InCu4Dy in F-43m, zinc substituting for indium (Zn_In), 1 in 4 / HSEsol / average DOS within approximately ±0.4 eV of the Fermi level: 0.231 states/eV per atom / spin polarisation in the vicinity of the Fermi level: -5.66 % / net spin magnetization integrated over the cell: 20.24 Bohr magnetons / maximum atom-resolved spin moment: 5.037 Bohr magnetons
orthorhombic SiS2, germanium substituting for sulfur (Ge_S), 1 in 24 / DD-r2SCANH / theoretical widest DOS gap near the Fermi level EF: 3.809 eV / theoretical occupied-unoccupied gap: 3.809 eV